Simulation summary

compound  space group  theory  result  lab value
Cs2Ni3Se4  Fmmm  r2SCAN  static dielectric constant 9.2  -
rutile TiO2  P42/mnm  DD-RSH-CAM  computed band-gap energy 4.05 eV  band gap 3.0 eV (rutile, direct)
BaCaGe  Pnma  DD-r2SCANH with spin-orbit coupling  energy by which the lowest direct gap exceeds the band gap with the DD-r2SCANH functional 0.00 eV  -
CdIn2Se4  P-42m  DD-r2SCANH with spin-orbit coupling  computed band-gap energy 2.03 eV  band gap 1.55 eV (α, indirect, photoconductivity)
Sr2CaF6  Immm  r2SCAN  magnetization M 0.00 μB/atom  -
LaPtSb  P63mc  r2SCAN  magnetization M 0.00 μB/atom  -
NaTlSe  Pnma  r2SCAN  cell volume per atom 27.3 Å³/atom  -
IrBr2F2  Cmmm  optB86b-vdW  computed band-gap energy 0.00 eV  -
VW  Imma  r2SCAN  crystallographic density D_x 13.44 g cm⁻³; energy relative to the most stable decomposition products -1 meV per atom; cohesive energy (E_coh) 6.40 eV atom⁻¹; density of states at the Fermi level 0.83 per eV per atom  -
Hf4ZnP  I422  PBEsol  resistivity ρ at 300 K 53.0 uOhm cm  -
Rb2Sn2O3  Pmmn  r2SCAN+rVV10  effective hole mass m_h* along the direction of largest mass 0.40 m_0; VB1–VB2 splitting at the VBM 0.97 eV; minimum energy separation to the next conduction band for states near the CBM 0.01 eV; minimum splitting between the top two valence bands near the VBM 0.86 eV; max(⟨m_e*⟩, ⟨m_h*⟩) 0.48 m_0  -
K4Ti3S14  C2/c  HSE06  computed E_g^dir 2.18 eV  -
ordered Ga0.5Al0.5As  P-4m2  r2SCAN+rVV10  heat of formation -0.52 eV atom⁻¹  -
MgGa2Si2O8  Cmce  r2SCAN  crystallographic density D_x 4.56 g cm⁻³; energy relative to the most stable decomposition products 75 meV per atom; cohesive energy (E_coh) 5.64 eV atom⁻¹  -
BaBeF4  I41/amd  r2SCAN, of the electrons alone, at long wavelengths  birefringence 0.030; refractive index n 1.430  BaBeF4 (phase not stated): refractive index 1.456 (at 589 nm, middle principal value)
ordered W0.5Mo0.5O3  Pm  r2SCAN+D4  cell volume per atom 12.5 Å³/atom  -
YPt3H  R3m  PBEsol  crystallographic density D_x 15.75 g cm⁻³; density of states at the Fermi level 0.043 per eV per atom  -
LiCd2BrCl4  R3m  TASK  computed band-gap energy 5.01 eV  -
CaPbBr4  P21212  r2SCAN  effective hole mass m_h* along the direction of largest mass 3.80 m_0; VB1–VB2 splitting at the VBM 0.50 eV; minimum energy separation to the next conduction band for states near the CBM 0.00 eV; minimum splitting between the top two valence bands near the VBM 0.30 eV; r2SCAN mean effective mass m* of the heavier carrier type 2.14 m_0; heavier-to-lighter carrier mean effective mass ratio (r2SCAN) 1.60  -
YF3  Cmcm  r2SCAN  computed band-gap energy 8.36 eV  -
CoSCl8  P1  r2SCAN  magnetization M 0.00 μB/atom  -
ScNi2B2C  I4/mmm  r2SCAN  heat of formation -0.54 eV atom⁻¹  -
Cs2PoI6  Fm-3m  r2SCAN+rVV10  crystallographic density D_x 5.01 g cm⁻³; energy relative to the most stable decomposition products -84 meV per atom; cohesive energy (E_coh) 2.43 eV atom⁻¹  -
NaLi4CuN2  Imm2  r2SCAN  crystallographic density D_x 2.56 g cm⁻³; energy relative to the most stable decomposition products 34 meV per atom; cohesive energy (E_coh) 2.93 eV atom⁻¹  -